Computed values

At the GGA-PBEsol level, a (110) film of Y4PtIn3 (about 10 Å thick (on the ordered crystal's own axes), with Lu for the outermost Y) shows a work function of 3.75 eV.
At the HISS level, the ZrCuSn(11-20) surface (#187) (4.4 Å thick film) shows a work function of 4.53 eV.
At the DFT-LDA level, the (010) surface of InGaB2As4 (P1) (5.5 Å film) shows a work function of 5.19 eV.
According to TM, a (110) film of Zr2PdAl (about 11 Å thick) has a work function of 3.92 eV.
At the DFT-LDA level, the NaReF6(001) surface (#225) (12.6 Å thick film) (remark: doubtful) shows a work function of 6.00 eV.
According to HISS, the Pd5Au2Zn2(010) surface (#12) (6.0 Å thick film) has a work function of 4.84 eV.
According to r2SCAN+rVV10, the La2PtSn2(010) surface (#12) (7.0 Å thick film) has a work function of 3.56 eV.
At the optB88-vdW level, the (110) surface of IrPt8 (I4/mmm) (11.7 Å film) shows a work function of 5.86 eV.
At the HSE level, the Pd3In(311) surface (#221) (3.6 Å thick film) shows a work function of 4.50 eV.
According to WC, the Rb2MnI6(111) surface (#225) (19.2 Å thick film) (remark: doubtful) has a work function of 5.41 eV.
According to HSE, the (100) surface of ScMnSi (P4/nmm) (3.7 Å film) (remark: doubtful) has a work function of 3.24 eV.
According to r2SCAN+rVV10, the ZrTiN(010) surface (#12) (7.9 Å thick film) has a work function of 3.21 eV.
At the GAM level, the Mg2PdGa3(10-10) surface (#194) (9.0 Å thick film) shows a work function of 3.71 eV.
At the DFT-LDA level, a Br substitutional on Se in a sheet of WMoS3Se (sublattice concentration 1/6) (remark: doubtful) shows a work function of 4.09 eV.
According to r²SCAN, the (10-11) surface of TiCo6Si6 (P6/mmm) (7.3 Å film) (remark: doubtful) has a work function of 4.88 eV.
According to r2SCAN+rVV10, the Zr2NiAsP(11-20) surface (#194) (3.8 Å thick film) has a work function of 4.18 eV.